DFT results

Task: estimate the r2SCAN molecular dynamics result for the recoil ejection of HfF from the surface of F-modified a-HfO2 (O → 2 F, 7.5 per nm²), initially bare (8.571 eV kick of the HfF group as a whole away from the surface along its normal, attached through 6 Hf-F bonds, Hf 1.82 Å below the topmost atom, 1.19 nm² cell at 0 K, one trajectory, fragment = kicked atoms with any co-departing ligands, minus dropped ones) (remark: may be off, as the trajectory didn't conserve energy well; a learned potential made the glass).
Answer: retarding force on the leaving fragment at 344.33 fs -0.19 eV/Å and retarding force on the leaving fragment at 425.33 fs 0.39 eV/Å

Task: estimate the r2SCAN+rVV10 result for the reaction GaCl3(g) + NH2* → NH(GaCl2)* + HCl(g) (exchange with a surface group; the two bonds swap partners) at a surface Al atom on otherwise H-covered AlN(0001) (H on three top atoms in four, a neighbouring Al bears H, 1.00 nm² cell) (remark: the surface rearranged as it relaxed).
Answer: zero-point energy correction to the reaction energy from the separated reactants to the separated products -0.15 eV

Task: estimate the optB86b-vdW on r2SCAN geometries result for vanadium on the Ni site in nickel disilicide (Fm-3m) (remark: not checked against measurements).
Answer: defect formation energy of dissolved V, chemical potentials fixed by bulk V and bulk Ni 1.30 eV

Task: estimate the DFT-PBEsol result for the band of the As-H stretch of AsH2 bonded to Si (the higher in wavenumber of 2 such; one mode per cell) at the reacting site after the step AsH3(g) → AsH2* + H* (at the two atoms of one dimer (bare Si and bare C)) on clean Si(001)-(2×1) surface (2.4 nm² surface cell) (remark: not checked against measurements; the product may have lower forms; rough, from few k-points).
Answer: IR intensity per cell summed over both in-plane directions 27 km/mol

Q: What does r2SCAN with semicore states give for a Ga atom (bonded to 4 O at 1.82 to 1.92 Å) in a-GaZnO (Ga:Zn = 2:1) (quenched sample no. 5, free of defects) (remark: such values missed their lab check; a learned potential made the glass; the sign means little, as η is near 1)?
A: The C_Q (e²qQ/h) of ⁷¹Ga is -23.0 MHz.

Task: estimate the RPBE//rev-vdW-DF2 result for the reaction TiCl4* → TiCl3* + Cl* on Si-terminated C54-TiSi2(111) precovered with 5.9 I per nm² (1.36 nm² cell) (remark: the layer has a lower arrangement that the search missed; only an estimate, as no saddle converged; the reactant is unbound in this method, so this means little).
Answer: intrinsic activation energy of the surface step, from the adsorbed reactant 0.66 eV

Q: What does LAK on r2SCAN geometries give for an O atom (bonded to 2 In and 1 Ga at 1.83 to 2.14 Å) in a-InGaO (In:Ga = 1:2) (quenched sample no. 4, free of defects) (remark: such values missed their lab check; a learned potential made the glass)?
A: The ¹⁷O quadrupolar coupling constant C_Q is 6.15 MHz.

Q: What does r2SCAN+rVV10 give for the reaction Si-OH + H2S → Si-SH + H2O of one molecule with one Si-OH bond in SiO2 glass with six Si atoms per OH group (represented by Si36O75H6) (for a single site chosen for its low-energy transition state, bond length 1.61 Å, the Si under attack bound to 4 O and the departing O to 1 H and 1 Si at 119° to that bond) (remark: this method missed its lab check on reaction energies; the glass is a bond-switching model)?
A: The ΔG_rxn (25 °C, gas-phase byproduct, each gas at 1 bar) is 0.70 eV, the ΔG_rxn (400 °C, gas-phase byproduct, each gas at 1 bar) is 0.69 eV and the ΔG_rxn (900 °C, gas-phase byproduct, each gas at 1 bar) is 0.68 eV.

Task: estimate the DFT (r2SCAN) result for the B-H pair (interstitial B and interstitial H) in Ru (P63/mmc) (96-site supercell, 2.33 Å apart, sharing 3 host neighbours, B beside 6 Ru, H beside 6 Ru).
Answer: change in relaxation volume upon pair formation -0.1 Å^3, maximum host-atom displacement 0.13 Å, Bader charge on B -0.04 e, d_min(B-Ru) 2.01 Å, Bader charge on H -0.19 e and d_min(H-Ru) 1.86 Å

Task: estimate the rev-vdW-DF2//r2SCAN+rVV10 result for the reaction HCl(g) → HCl(surface, split or whole) on GaN(0001) surface precovered with 3/4 ML NH2 and 1/4 ML NH3 atop Ga, with 1.9 HCl per nm² then adsorbed (1.05 nm² supercell) (remark: not checked against measurements; a rebuilt layer, which a real surface needn't reach; the polar slab has an unscreened field).
Answer: mean differential reaction energy over the range from zero to this coverage -1.46 eV and ΔEr averaged over the coverage interval starting at 1.0 nm⁻² and ending at this coverage -1.61 eV

Q: What does optB86b-vdW on r2SCAN geometries give for Cd migration by the interstitial mechanism in TiTaN2 (I41/amd) (an ordered alloy) (remark: not checked against measurements)?
A: The migration energy along [100] is 1.21 eV, the migration barrier in all three dimensions is 1.55 eV, the solution energy at the highest saddle point, relative to bulk Cd is 13.36 eV, the relative energy of the true interstitial configuration, referenced to the most stable configuration with the atom on a host site is 0.24 eV and the migration barrier for purely interstitial diffusion, without occupying a host lattice site is 1.31 eV.

Q: What does r2SCAN+rVV10 give for isolated Sb(ads) at step B (triangular microfacet) of Ag(111)?
A: The adatom energy at the step bottom relative to the terrace is -0.637 eV.

Task: estimate the DFT (r2SCAN) result for Sb on the Al site in rhombohedral lanthanum aluminate (overall spin moment 0 μB when the defect charge is +2, 1 μB when it is +1) (remark: one charge is never the lowest (negative U); from an extrapolated curve; such values missed their lab check).
Answer: structural relaxation energy of the q = +1 state from the atomic positions of the q = +2 state 1.51 eV and Huang–Rhys factor in charge state +1, starting from the geometry of charge state +2 23

Q: What does RPBE give for Br trapped at a vacancy in Co (Fm-3m) (ferromagnetic, vacancies in equilibrium, under 1 bar each of HBr and H2, if no compound forms) (remark: not checked against measurements)?
A: The log10 of the bromine solubility (atoms per host atom) at 100 °C is -53.2, the log10 of the bromine solubility (atoms per host atom) at 400 °C is -31.4 and the log10 of the bromine solubility (atoms per host atom) at 800 °C is -21.2.

Task: estimate the rev-vdW-DF2 result for the bond-breaking step RhH(PF3)4* → Rh(PF3)4* + hydrogen adatom on rhodium (111) with a preadsorbed CO density of 5.7 nm⁻² (supercell area of 1.57 nm²) (remark: this method missed its lab check on clean surfaces' barriers; any barrier to entering the layer is left out).
Answer: ETS relative to the gas-phase reactant -0.87 eV

Q: What does HSE06-D3(BJ)//r2SCAN+rVV10 give for the ligand transfer F* + SiCl2(CH3)2 → Cl* + SiFCl(CH3)2, which hands Cl to a top Ga atom (originally bonded to 5 F) on amorphous-state GaF3 (1.39 nm² supercell) (remark: not checked against measurements; one site of one small amorphous model)?
A: The adsorption energy before reaction (negative if bound) is -0.56 eV, the energy change of reaction, separated reactants to products after desorption is -0.83 eV, the reaction energy before product desorption, relative to the separated reactants is -1.18 eV and the product desorption energy is 0.36 eV.